Simulation summary

We ran r2SCAN+rVV10 on GeRu₂O₇ in C2/c, No. 15 and found that its largest local moment is 0.99 μ_B, its μ0M is 0.00 T and its energy advantage of parallel spin alignment over the best alternative arrangement is -145 meV per magnetic atom.
When Mn4O5(OH)3 in P1 is calculated with r2SCAN+U, the shear modulus G is 78 GPa and the Young's modulus of elasticity is 200 GPa.
We ran DFT (r2SCAN) on Pd₆VSe₂S₆ (011̄2) in R3, No. 146 and found that its γ_surf is 0.64 J m⁻².
When Zr₂Mn₅Sn₃ in R3m, No. 160 is calculated with DFT (r2SCAN), the cell volume per atom is 18.6 A^3/atom.
When Cu₄SnTe₄ in P1̄, No. 2 is calculated with r2SCAN+rVV10, the cell volume per atom is 24.7 A^3/atom.
When Ti₂OSe₂ in I4/mmm, No. 139 is calculated with HSE06+D3 (remark: the magnetic order is undecided), the magnetization M is 0.00 μB per atom.
We ran DFT (r2SCAN) on magnesium boronitride in P6₃/mmc, No. 194 and found that its calculated band gap is 1.83 eV.
We ran r2SCAN+U+rVV10 on FeTa₂WO₆F₆ in R3̄, No. 148 and found that its compression modulus is 26 GPa.